Computed values

With GAM, we obtain for a (100) film of In8Al (about 10 Å thick) a work function of 3.69 eV.
With r²SCAN, we obtain for Sr2GeS4 [Fddd] an electron effective mass of 0.65 electron masses.
With PBEsol, we obtain for Cu2 Ge1 S1 Se2 [Cmc2$_{1}$] a bulk modulus of 74 GPa.
Calculations on a Fe1 Hf2 In1(110) slab [P4/mmm] (8.6 Å film) with r²SCAN yield a density of states within about 0.2 eV of the Fermi level of 0.799 states/eV per atom.
With HSE06, we obtain for a neutral Ti-on-Ni antisite defect in Al2 Ni1 Ti1 [P4/mmm] (32-atom cell, from the pure elements) (remark: doubtful: it includes the strain energy of another functional's geometry) a formation energy of 2.23 eV.
With r²SCAN, we obtain for In2 Mg1 Y3 Zn3 [Amm2] a formation energy of -0.51 eV per atom.
As measured, CaCl2 (Pnnm) has a band gap of 10.5 eV (single crystal, XPS and quantum yield). With HSE06, we obtain for tetragonal CaCl$_{2}$ a theoretical band gap of 6.85 eV.
Calculations on a nanosheet of rhombohedral Bi$_{2}$Te$_{3}$ [R$\bar{3}$m] (2 layers) with r2SCAN+D3(BJ) yield a hole mass (harmonic mean over directions) of 4.813 m_e.